With r2SCAN + spin-orbit coupling + Boltzmann transport with a constant mean free path, we obtain for O2Os (P42/mnm) (structure optimized with r2SCAN) (remark: the same calculation in r2SCAN missed its lab check; a component's sign depends on the scattering that is assumed) an ordinary Hall effect (OHE) coefficient in a weak a-axis magnetic field at 295 K (negative for electrons) of 3.48 ×10⁻¹⁰ m³/C, a low-field ordinary RH (295 K, H ∥ c) of 1.01 ×10⁻¹⁰ m³/C and a 295 K ordinary Hall coeff. (low field, avg. over directions, − for electrons, + for holes) of 2.66 ×10⁻¹⁰ m³/C. With DD-PBE0 on HSE06 geometries, we obtain for a vacancy of Al in α-Al2O3 (R-3c) (charge -2, spin 1/2, about C1 symmetry) a net unpaired spin on all aluminum atoms combined of -0.02 electrons and a net unpaired spin on all oxygen atoms combined of 1.02 electrons. With r2SCAN+rVV10, we obtain for the reaction O-H* + TiCl4 → O-TiCl3* + HCl (first ligand exchange) on OH-terminated anatase TiO2(001) with 4.7 terminal OH groups per nm² (in-plane supercell area 1.28 nm²) (remark: a more strongly bound state lies off this path) a ZPE shift of the initial-state adsorption energy (before reaction) of 0.03 eV. With r2SCAN+rVV10, we obtain for the reaction O-H* + HfCl4 → O-HfCl3* + HCl at a full inhibitor layer of butanethiol (bound by BuSH → C4H9S* + H*; 0.7 per nm²) on dehydrated a-SiO2 (1.4 free OH nm⁻², strained and exposed Si) (in-plane cell area 1.45 nm²) (remark: one patch of a glass that a learned potential made; the slab has a lower form) a Bader net atomic charge of the reacting O at the saddle point of -1.47 e, a Bader net atomic charge of the reacting H at the saddle point of 0.50 e, a Bader net atomic charge of the reacting Hf at the saddle point of 2.48 e and a Bader net atomic charge of the reacting Cl at the saddle point of -0.53 e. With rev-vdW-DF2 with HSE06 band edges, we obtain for Bi on the Si site in 3C-CSi (using elemental reference phases for the atomic chemical potentials) (remark: not converged with the cell's size; not checked against measurements) a defect formation enthalpy with the Fermi energy at midgap of 5.04 eV and an equilibrium charge state for a mid-gap Fermi level of 1 e. With RPBE, we obtain for the Σ9 (114)[1-10] symmetric tilt grain boundary in CsCl-type RuAl (remark: not checked against measurements) a W_sep of 3.27 J/m2. Calculations on gaseous SnCl3(NiPr2) (name: trichloro(diisopropylamido)tin) with binary-encounter-Bethe (BEB) theory on Hartree-Fock orbitals with an ωB97M-V threshold (remark: not checked against measurements) yield a kiz (Maxwellian, Te = 2 eV) of 5e-16 m³/s, a kiz (Maxwellian, Te = 3 eV) of 4.4e-15 m³/s, a kiz (Maxwellian, Te = 5 eV) of 3.2e-14 m³/s and a kiz (Maxwellian, Te = 10 eV) of 1.9e-13 m³/s. With CCSD(T)//ωB97X-D3(BJ), we obtain for the gas-phase dissociative electron attachment e⁻ + OsCl → Os⁻ + Cl (remark: not checked against measurements; includes a large, rough spin-orbit shift) a reaction threshold energy from thermochemistry at 0 K of 2.47 eV.